Relaxed structures from a DFT study of these cases:
- the reaction In* + N2H4(g) → In(N2H4)* at a top In atom (originally bonded to 3 O and 3 F) on fluorinated bixbyite In2O3(111), with 3.4 F per nm²
- the reaction In(N2H4)* + 3 F* → In vacancy + InF3(N2H4)(g) at a top In atom (originally bonded to 3 O and 3 F) on fluorinated bixbyite In2O3(111), with 3.4 F per nm²
- the reaction In* + 3 F* → In vacancy + InF3(g) at a top In atom (originally bonded to 3 O and 3 F) on fluorinated bixbyite In2O3(111), with 3.4 F per nm²
- the reaction In* + 3 F* + N2H4(g) → In vacancy + InF3(N2H4)(g) at a top In atom (originally bonded to 3 O and 3 F) on fluorinated bixbyite In2O3(111), with 3.4 F per nm²
- a top In atom (originally bonded to 3 O and 3 F) carrying 1 N2H4 on fluorinated bixbyite In2O3(111), with 3.4 F per nm²

They can include metastable forms and reference structures, such as a clean host or a free molecule. Learned potentials proposed many of the starting structures, and made any amorphous part.

A slab (12 F, 4 H, 48 In, 2 N and 66 O atoms), relaxed in r2SCAN+rVV10 with the first 43 atoms held:
132
Lattice="14.3236 0 0 -7.1618 12.4046 0 0 0 27.5" pbc="T T F"
F 4.151 0.143 6.001
F 12.12 3.526 6
F 5.206 8.733 6
F -0.077 6.39 6.285
F 1.662 9.144 6.285
F -1.592 9.274 6.285
O 3.451 6.006 6.653
O -3.689 6.41 6.653
O 0.23 12.391 6.653
O 8.844 3.03 6.839
O 5.36 3.228 6.839
O 7.274 6.145 6.839
O 10.521 0.148 6.889
O 2.026 3.216 6.889
O 8.93 9.039 6.889
In -1.907 5.341 7.19
In 3.485 8.084 7.189
In -1.586 11.382 7.19
In 3.672 1.929 7.34
In 7.034 1.99 7.258
In 10.812 2.217 7.339
In 9.079 5.097 7.258
In 5.366 5.315 7.258
In 6.993 8.256 7.339
In -0.003 8.269 7.433
In 1.715 5.209 7.535
In -3.512 8.311 7.535
In 1.789 11.287 7.535
In 0.351 2.24 7.654
In -5.401 10.977 7.653
In 5.042 11.591 7.654
O 1.878 0.639 7.798
O 12.827 1.309 7.797
O 6.772 10.455 7.797
O -0.246 4.362 8.107
O 3.502 10.012 8.106
O -3.265 10.432 8.107
O 5.278 0.785 8.201
O 11.001 4.179 8.202
O 5.2 7.438 8.201
O -1.668 7.31 8.318
O 1.661 7.307 8.317
O -0.001 10.191 8.318
O 7.308 2.248 9.327
O 5.452 4.949 9.327
O 8.718 5.206 9.327
O 10.565 1.835 9.547
O 3.466 2.334 9.547
O 7.447 8.234 9.548
O 1.941 4.874 9.697
O -3.914 8.282 9.697
O 1.965 11.649 9.698
O 0.29 2.015 9.844
O -5.565 11.143 9.844
O 5.267 11.649 9.844
In 2.038 0.867 10.192
In 5.408 1.289 10.209
In 12.548 1.333 10.197
In 10.499 4.04 10.21
In 5.571 7.075 10.21
In 6.89 10.203 10.198
In -0.006 4.145 10.297
In -3.573 10.332 10.297
In 3.571 10.328 10.298
In 7.159 4.134 10.369
In 8.752 1.205 10.455
In 3.827 4.221 10.454
In 1.782 6.918 10.462
In 8.899 6.978 10.454
In -2.064 7.398 10.464
In 0.275 10.489 10.463
O -0.297 6.26 10.765
O 1.886 9.017 10.766
O -1.595 9.529 10.765
O -1.929 3.369 10.949
O -3.284 12.387 10.947
O 5.205 9.052 10.952
O 6.862 0.044 11.121
O 10.849 5.923 11.121
O 3.765 6.435 11.121
O 5.599 3.041 11.38
O 8.885 3.329 11.38
O 6.992 6.032 11.38
O 1.62 0.949 12.388
O 12.689 0.93 12.389
O 0.281 3.983 12.445
O -3.856 10.167 12.447
O 7.17 10.529 12.391
O 3.568 10.658 12.449
O 9.099 0.854 12.459
O 3.352 4.093 12.459
O 9.028 7.454 12.458
O 1.495 6.976 12.815
O -1.868 7.618 12.811
O 0.367 10.209 12.811
In -1.761 9.682 12.95
In -0.347 6.037 12.95
In 2.102 9.085 12.952
In -1.702 3.069 13.112
In 5.348 9.404 13.115
In -3.655 12.338 13.106
In 7.313 0.01 13.315
In 3.511 6.063 13.315
In 10.653 6.33 13.315
In 0.001 0.005 13.372
In 10.803 0.162 13.416
In 1.897 2.962 13.407
In 8.777 9.276 13.414
In 8.954 2.953 13.461
In 5.237 3.169 13.461
In 7.284 6.282 13.461
O -2.009 5.056 13.755
O 3.783 8.138 13.755
O -1.782 11.612 13.755
O 7.045 2.114 13.881
O 8.964 5.046 13.88
O 5.466 5.242 13.881
O 3.657 1.851 14.013
O 10.882 2.243 14.009
O 6.935 8.307 14.008
F 0.008 2.249 14.373
F -5.226 11.267 14.374
F 5.201 11.3 14.383
F 2.189 4.767 14.635
F -4.12 8.115 14.631
F 1.919 11.914 14.633
N 7.112 12.375 15.646
H 13.404 0.404 15.944
H 7.028 11.407 15.943
H 1.866 0.182 16.1
H 0.995 1.547 16.228
N 0.996 0.559 16.465

A slab (12 F, 4 H, 48 In, 2 N and 66 O atoms), relaxed in r2SCAN+rVV10 with the first 43 atoms held:
132
Lattice="14.3236 0 0 -7.1618 12.4046 0 0 0 27.5" pbc="T T F"
F 4.151 0.143 6.001
F 12.12 3.526 6
F 5.206 8.733 6
F -0.077 6.39 6.285
F 1.662 9.144 6.285
F -1.592 9.274 6.285
O 3.451 6.006 6.653
O -3.689 6.41 6.653
O 0.23 12.391 6.653
O 8.844 3.03 6.839
O 5.36 3.228 6.839
O 7.274 6.145 6.839
O 10.521 0.148 6.889
O 2.026 3.216 6.889
O 8.93 9.039 6.889
In -1.907 5.341 7.19
In 3.485 8.084 7.189
In -1.586 11.382 7.19
In 3.672 1.929 7.34
In 7.034 1.99 7.258
In 10.812 2.217 7.339
In 9.079 5.097 7.258
In 5.366 5.315 7.258
In 6.993 8.256 7.339
In -0.003 8.269 7.433
In 1.715 5.209 7.535
In -3.512 8.311 7.535
In 1.789 11.287 7.535
In 0.351 2.24 7.654
In -5.401 10.977 7.653
In 5.042 11.591 7.654
O 1.878 0.639 7.798
O 12.827 1.309 7.797
O 6.772 10.455 7.797
O -0.246 4.362 8.107
O 3.502 10.012 8.106
O -3.265 10.432 8.107
O 5.278 0.785 8.201
O 11.001 4.179 8.202
O 5.2 7.438 8.201
O -1.668 7.31 8.318
O 1.661 7.307 8.317
O -0.001 10.191 8.318
O 7.306 2.248 9.328
O 5.444 4.947 9.329
O 8.716 5.206 9.327
O 10.562 1.837 9.545
O 3.465 2.334 9.549
O 7.446 8.233 9.547
O 1.945 4.877 9.695
O -3.914 8.282 9.696
O 1.967 11.648 9.7
O 0.29 2.014 9.844
O -5.566 11.144 9.845
O 5.266 11.647 9.841
In 2.037 0.869 10.198
In 5.406 1.29 10.209
In 12.547 1.333 10.189
In 10.497 4.041 10.208
In 5.567 7.073 10.21
In 6.89 10.203 10.196
In 0.004 4.145 10.301
In -3.572 10.332 10.294
In 3.574 10.33 10.302
In 7.155 4.135 10.366
In 8.75 1.205 10.454
In 3.821 4.216 10.468
In 1.784 6.92 10.463
In 8.898 6.978 10.452
In -2.063 7.397 10.463
In 0.277 10.489 10.463
O -0.294 6.264 10.763
O 1.892 9.02 10.77
O -1.592 9.529 10.762
O -1.926 3.375 10.939
O -3.285 12.387 10.945
O 5.204 9.05 10.953
O 6.859 0.043 11.12
O 10.848 5.923 11.119
O 3.764 6.431 11.128
O 5.596 3.044 11.38
O 8.882 3.329 11.378
O 6.991 6.031 11.378
O 1.619 0.945 12.401
O 12.67 0.923 12.366
O 0.295 3.995 12.445
O -3.854 10.164 12.441
O 7.169 10.531 12.391
O 9.097 0.85 12.456
O 3.335 4.082 12.475
O 9.027 7.452 12.456
O 3.583 10.656 12.466
O 1.495 6.981 12.819
O -1.867 7.619 12.809
O 0.372 10.211 12.812
In -0.345 6.036 12.948
In -1.759 9.681 12.946
In 2.106 9.085 12.956
In -1.718 3.079 13.093
In 5.353 9.404 13.117
In -3.654 12.335 13.1
In 7.312 0.009 13.314
In 3.505 6.057 13.32
In 10.652 6.33 13.313
In 14.309 0.013 13.359
In 10.806 0.169 13.413
In 8.775 9.273 13.409
In 1.886 2.951 13.463
In 8.948 2.953 13.459
In 5.233 3.167 13.46
In 7.28 6.279 13.458
O -2.014 5.062 13.752
O 3.787 8.136 13.761
O -1.782 11.607 13.76
O 7.043 2.112 13.882
O 8.96 5.046 13.881
O 5.464 5.24 13.883
O 3.671 1.842 14.007
O 10.875 2.248 14.005
O 6.934 8.304 14.008
F -0.081 2.248 14.305
F -5.225 11.233 14.373
F 5.262 11.353 14.382
F -4.123 8.111 14.634
F 1.927 11.918 14.637
F 2.183 4.775 14.653
N 0.043 0.09 15.652
H 13.586 0.702 15.869
H 1.995 0.089 15.958
H 7.002 11.576 16.043
N 1.225 0.701 16.202
H 1.15 0.719 17.215

A slab (12 F, 4 H, 48 In, 2 N and 66 O atoms), relaxed in r2SCAN+rVV10 with the first 43 atoms held:
132
Lattice="14.3236 0 0 -7.1618 12.4046 0 0 0 27.5" pbc="T T F"
F 4.151 0.143 6.001
F 12.12 3.526 6
F 5.206 8.733 6
F -0.077 6.39 6.285
F 1.662 9.144 6.285
F -1.592 9.274 6.285
O 3.451 6.006 6.653
O -3.689 6.41 6.653
O 0.23 12.391 6.653
O 8.844 3.03 6.839
O 5.36 3.228 6.839
O 7.274 6.145 6.839
O 10.521 0.148 6.889
O 2.026 3.216 6.889
O 8.93 9.039 6.889
In -1.907 5.341 7.19
In 3.485 8.084 7.189
In -1.586 11.382 7.19
In 3.672 1.929 7.34
In 7.034 1.99 7.258
In 10.812 2.217 7.339
In 9.079 5.097 7.258
In 5.366 5.315 7.258
In 6.993 8.256 7.339
In -0.003 8.269 7.433
In 1.715 5.209 7.535
In -3.512 8.311 7.535
In 1.789 11.287 7.535
In 0.351 2.24 7.654
In -5.401 10.977 7.653
In 5.042 11.591 7.654
O 1.878 0.639 7.798
O 12.827 1.309 7.797
O 6.772 10.455 7.797
O -0.246 4.362 8.107
O 3.502 10.012 8.106
O -3.265 10.432 8.107
O 5.278 0.785 8.201
O 11.001 4.179 8.202
O 5.2 7.438 8.201
O -1.668 7.31 8.318
O 1.661 7.307 8.317
O -0.001 10.191 8.318
O 7.31 2.246 9.325
O 5.439 4.947 9.328
O 8.712 5.204 9.322
O 10.565 1.84 9.546
O 3.47 2.338 9.543
O 7.443 8.222 9.531
O 1.935 4.867 9.708
O -3.915 8.29 9.695
O 1.971 11.643 9.701
O 0.286 2.012 9.846
O -5.567 11.146 9.839
O 5.267 11.656 9.851
In 2.045 0.873 10.178
In 5.415 1.291 10.204
In 12.54 1.35 10.204
In 10.498 4.047 10.209
In 5.558 7.065 10.208
In 6.883 10.184 10.154
In 0.006 4.123 10.338
In -3.576 10.33 10.294
In 3.576 10.333 10.31
In 7.158 4.138 10.357
In 8.897 6.982 10.442
In 8.754 1.203 10.452
In 3.819 4.214 10.471
In 1.779 6.911 10.47
In -2.059 7.398 10.465
In 0.28 10.488 10.463
O -0.295 6.235 10.786
O 1.9 9.014 10.78
O -1.595 9.538 10.757
O 5.192 9.042 10.94
O -3.278 12.383 10.923
O -1.932 3.39 10.964
O 6.856 0.04 11.117
O 10.826 5.942 11.096
O 3.759 6.421 11.135
O 5.602 3.05 11.368
O 8.881 3.323 11.372
O 6.991 6.035 11.372
O 7.189 10.463 12.316
O 9.107 0.809 12.437
O 1.641 0.971 12.375
O 12.688 0.974 12.392
O 9.013 7.485 12.444
O 0.276 3.913 12.534
O 3.338 4.074 12.479
O -3.86 10.192 12.463
O 3.618 10.655 12.498
O 1.487 6.958 12.836
O -1.866 7.643 12.782
O 0.389 10.206 12.805
In -1.747 9.685 12.944
In -0.36 6.027 12.969
In 2.112 9.074 12.962
In 5.358 9.389 13.113
In -3.621 12.328 13.068
In -1.793 3.126 13.164
In 7.166 12.338 13.198
In 3.512 6.047 13.332
In 10.621 6.372 13.293
In 0.169 12.403 13.311
In 10.814 0.173 13.432
In 5.272 3.17 13.446
In 8.772 9.287 13.432
In 1.924 2.948 13.498
In 8.929 2.964 13.454
In 7.273 6.29 13.452
O -2.082 5.137 13.696
O 3.789 8.125 13.76
O -1.76 11.596 13.763
O 7.058 2.099 13.881
O 8.942 5.061 13.863
O 5.473 5.237 13.878
O 3.768 1.808 13.972
O 10.805 2.233 14.007
O 6.93 8.308 14.016
F -5.346 11.283 14.37
F 5.427 11.383 14.35
F -4.128 8.139 14.634
F 1.945 11.897 14.64
F 2.295 4.769 14.712
F -0.794 2.997 14.969
N 0.22 0.812 15.267
H -0.556 1.493 15.384
N 1.382 1.663 15.38
H 2.221 1.097 15.481
H 0.223 0.091 15.983
H 1.28 2.272 16.189

A molecule (3 F, 4 H, 1 In and 2 N atoms), relaxed in r2SCAN+rVV10:
10
pbc="F F F"
In -1.156 0.04 1.04
F -0.71 -0.736 2.762
F -0.725 1.926 0.69
F -2.673 -0.676 0.043
N 0.423 -0.595 -0.457
N 1.386 0.467 -0.607
H 0.921 -1.433 -0.174
H -0.083 -0.808 -1.316
H 1.728 0.479 -1.561
H 0.89 1.336 -0.42

A molecule (3 F, 4 H, 1 In and 2 N atoms), relaxed in r2SCAN+rVV10:
10
pbc="F F F"
In 0.415 1.18 -0.765
F -1.516 1.495 -0.609
F 1.351 1.503 0.929
F 1.324 1.382 -2.468
N 0.086 -0.959 -0.148
N -0.626 -0.915 1.137
H 0.925 -1.508 0.014
H -0.49 -1.519 -0.769
H -0.032 -0.334 1.729
H -1.437 -0.324 0.949
